compound	space group	functional	remark	ΔE relative to P21/c [meV atom⁻¹]
strontium orthogermanate	#40	AM05	doubtful: it includes the strain energy of another functional's geometry	45.43